r²SCAN+rVV10 run on Bi3O2S3 (I4/mmm), (118) surface, ending in S over Bi, Bi and O2S2, from the bulk band edges finished: electron affinity = 4.05 eV
r²SCAN+rVV10 run on Ge4Te3S (P2/c), (010) surface, ending in Te over Ge2S, from the bulk band edges finished: electron affinity = 4.24 eV
DFT-HSE06 run on (10-11)-oriented Sr6YRh(BO3)6 surface (R-3), terminated by a half-occupied layer of YO2, with B beneath, from the bulk band edges finished: electron affinity = 1.63 eV
r²SCAN+U run on (0001)-oriented FeCrO3 surface (R-3), Fe-terminated, with 3 O beneath, from the bulk band edges finished: electron affinity = 3.18 eV
DFT-HSE06 run on (0 0 1)-oriented SrCaCo(PO4)2 surface (P-1), Co-terminated, with O beneath, from the bulk band edges finished: electron affinity = 1.30 eV
DFT-r2SCAN run on lithium tetrachlorogallate (LiGaCl4) (P21/c), (0 1 0) surface plane, Li-terminated, with Cl beneath, from the bulk band edges finished: electron affinity = 3.09 eV
DFT-HSE06 run on Sr2Ag(AsO4)2 (C2/m), (001) surface, ending in O over O and Sr, from the bulk band edges finished: electron affinity = 4.89 eV
DFT-r2SCAN run on (0 1 1)-oriented LiYSiO4 surface (P21/c), Li-terminated, with O beneath, from the bulk band edges finished: electron affinity = 0.18 eV
r²SCAN+rVV10 run on (0 0 1)-oriented K2CdSb(SH)S3 surface (P-1), H-terminated, with S, K and Cd beneath, from the bulk band edges finished: electron affinity = 2.52 eV
r²SCAN+U run on iron orthotantalate (FeTaO4) (P2/c), (0 0 1) surface plane, terminated by 2 O, with FeTa beneath, from the bulk band edges finished: electron affinity = 4.76 eV
DFT-HSE06 run on (10-11)-oriented GaAl3O6 surface (R-3), GaO-terminated, with O beneath, from the bulk band edges finished: electron affinity = 1.06 eV
DFT-HSE06 run on (2 1 0)-oriented rock-salt potassium hydride surface, terminated by a half-occupied layer of KH, with KH beneath, from the bulk band edges finished: electron affinity = 0.09 eV
DFT-HSE06 run on (10-11)-oriented SrIr2O6 surface (P-31m), terminated by 2 O, with Ir beneath, from the bulk band edges finished: electron affinity = 4.91 eV
DFT-HSE06 run on (1 1 1)-oriented Mg2TaN3 surface (C2/m), MgTaN2-terminated, with N beneath, from the bulk band edges finished: electron affinity = 2.51 eV
DFT-r2SCAN run on (1 0 -2)-oriented Na2Zn2O3 surface (P21/c), Na-terminated, with Zn beneath, from the bulk band edges finished: electron affinity = 2.23 eV
DFT-HSE06 run on CdAlSbTe (R3m), (11-20) surface, ending in CdAlSbTe over CdAlSbTe, from the bulk band edges finished: electron affinity = 3.59 eV
DFT-HSE06 run on (1 0 2)-oriented HgBeS2 surface (I-42d), S-terminated, with Hg2Be2S2 beneath, from the bulk band edges finished: electron affinity = 4.13 eV
DFT-r2SCAN run on barium molybdate(VI) (BaMoO4) (I41/amd), (1 0 1) surface plane, Ba-terminated, with 2 O beneath, from the bulk band edges finished: electron affinity = 1.50 eV
r²SCAN+rVV10 run on (1 1 2)-oriented Ag2CdGeTe4 surface (I-4), Te-terminated, with Ag2CdGe beneath, from the bulk band edges finished: electron affinity = 5.49 eV
DFT-r2SCAN run on (1 1 1)-oriented La3Si6N11 surface (P4bm), terminated by a half-occupied layer of N, with La beneath, from the bulk band edges finished: electron affinity = 2.19 eV
DFT-HSE06 run on CuAlTeSe (Cc), (010) surface, ending in Cu over AlTeSe, from the bulk band edges finished: electron affinity = 3.59 eV
DFT-HSE06 run on Sm(NH2SO3)3·2H2O (P-1), (010) surface, ending in 3 H over NH2O, from the bulk band edges (remark: 4f levels left out) finished: electron affinity = 0.56 eV
DFT-r2SCAN run on (1 0 1)-oriented Hf3Ni4Sb4 surface (I-42m), terminated by a half-occupied layer of Sb, with Ni beneath, from the bulk band edges finished: electron affinity = 3.85 eV
DFT-HSE06 run on (1 0 0)-oriented Tl6SCl4 surface (P4/mnc), terminated by Tl (out of TlCl2), with 2 Cl (out of TlCl2) and Tl beneath, from the bulk band edges finished: electron affinity = 2.71 eV